Simulation summary

| Compound | Case | Method | Remark | Thermochemical threshold energy at 0 K [eV] |
|---|---|---|---|---|
| gas-phase dissociative electron attachment e⁻ + iPrOH → CH3CH(CH2)OH⁻ + H | parent molecule: isopropanol | PBE0-D3(BJ)//ωB97X-D3(BJ) | not checked against measurements | 3.69 |
| gas-phase dissociative electron attachment e⁻ + iPrCpH → C7H9⁻ (SMILES C[CH]C1=CC=CC1) + CH3 | parent molecule: 1-isopropylcyclopentadiene | ωB97M-V//ωB97X-D3(BJ) | not checked against measurements | 2.40 |
| gas-phase electron-impact dissociative ionization e + CuHCl → CuH⁺ + Cl + 2e | - | B2GP-PLYP-D3(BJ)//ωB97X-D3(BJ) | not checked against measurements | 11.88 |
| the gas-phase dissociative electron attachment e⁻ + SiF2(NiPr2) → SiF(NiPr2)⁻ + F | - | ωB97M-V//ωB97X-D3(BJ) | not checked against measurements | 4.67 |
| gas-phase electron-impact dissociative ionization CH₂FCl + e⁻ → Cl⁺ + CH₂F + 2e⁻ | - | PBE0-D3(BJ)//ωB97X-D3(BJ) | - | 16.54 |
| gas-phase dissociative electron attachment e⁻ + GaMe2(GeH3) → GaMe2 + GeH3⁻ | - | PBE0-D3(BJ)//ωB97X-D3(BJ) | not checked against measurements | 1.27 |
| electron-induced heterolytic cleavage SnHCl₂ → SnHCl⁺ + Cl⁻ with isomerization of the cation in the gas phase | - | B2GP-PLYP-D3(BJ)//ωB97X-D3(BJ) | not checked against measurements | 7.34 |
| polar dissociation of an isolated NbOF₃ molecule to NbF₃⁺ and O⁻ by electron impact | - | PBE0-D3(BJ)//ωB97X-D3(BJ) | not checked against measurements | 14.52 |
| the gas-phase dissociative electron attachment e⁻ + IO2 → IO⁻ + O | - | CCSD(T)//ωB97X-D3(BJ) | not checked against measurements | 0.16 |
| polar dissociation of an isolated SiH₂ClBr molecule to SiHClBr⁺ and H⁻ by electron impact | - | PBE0-D3(BJ)//ωB97X-D3(BJ) | not checked against measurements | 10.85 |
| gas-phase dissociative ionization e⁻ + Ta(allyl)Cl4 → TaCl4 + allyl⁺ + 2 e⁻ | - | PBE0-D3(BJ)//ωB97X-D3(BJ) | not checked against measurements | 10.03 |
| gas-phase dissociative ionization e⁻ + MoCl2(NMe2) → MoCl(NMe2)⁺ + Cl + 2 e⁻ | - | r²SCAN-D4//ωB97X-D3(BJ) | not checked against measurements | 11.14 |
| the gas-phase dissociative electron attachment e⁻ + SnMe(OMe)2 → SnMe(OMe) + OCH3⁻ | - | r²SCAN-D4//ωB97X-D3(BJ) | not checked against measurements | 0.43 |
| gas-phase DEA pathway from As(OH)₃ to the fragment anion OH⁻ and its neutral counterpart As(OH)₂ | - | CCSD(T)//ωB97X-D3(BJ) | not checked against measurements | 2.19 |
| gas-phase DEA pathway from CF₃OCH₃ to the fragment anion CH₃⁻ and its neutral counterpart CF₃O | parent molecule: methyl trifluoromethyl ether | ωB97M-V//ωB97X-D3(BJ) | not checked against measurements | 4.06 |
| the gas-phase dissociative ionization e⁻ + Rh(MeCp)(cod) → Rh(MeCp) + cod⁺ + 2 e⁻ | cod: 1,5-cyclooctadiene | PBE0-D3(BJ)//ωB97X-D3(BJ) | not checked against measurements | 12.02 |
| the gas-phase ion-pair formation e⁻ + AlH(OEt) → AlH⁻ + OEt⁺ (rearranged) + e⁻ | - | ωB97M-V//ωB97X-D3(BJ) | not checked against measurements | 9.44 |
| the gas-phase dissociative electron attachment e⁻ + Ta(NtBu)(NEt2)3 → Ta(NEt2)3 + NtBu⁻ | - | PBE0-D3(BJ)//ωB97X-D3(BJ) | not checked against measurements | 6.02 |
| gas-phase dissociative ionization e⁻ + c-C4F7 → c-C4F6⁺ + F + 2 e⁻ | parent molecule: heptafluorocyclobutyl radical | B2GP-PLYP-D3(BJ)//ωB97X-D3(BJ) | not checked against measurements | 13.25 |
| gas-phase dissociative ionization e⁻ + SiCpMe → SiMe⁺ + Cp + 2 e⁻ | - | PBE0-D3(BJ)//ωB97X-D3(BJ) | not checked against measurements | 10.12 |
| the gas-phase dissociative ionization e⁻ + AlH3(NMe3) → AlH3 + NMe3⁺ + 2 e⁻ | - | CCSD(T)//ωB97X-D3(BJ) | not checked against measurements | 9.23 |
| gas-phase ion-pair formation e⁻ + MoMeCl4 → MoMeCl3⁺ + Cl⁻ + e⁻ | - | ωB97M-V//ωB97X-D3(BJ) | not checked against measurements | 6.95 |
| gas-phase dissociative ionization e⁻ + GaMe(tBu) → GaMe + tBu⁺ + 2 e⁻ | - | r²SCAN-D4//ωB97X-D3(BJ) | not checked against measurements | 7.70 |
| the gas-phase dissociative ionization e⁻ + CS2 → CS⁺ + S + 2 e⁻ | - | PBE0-D3(BJ)//ωB97X-D3(BJ) | not checked against measurements | 16.22 |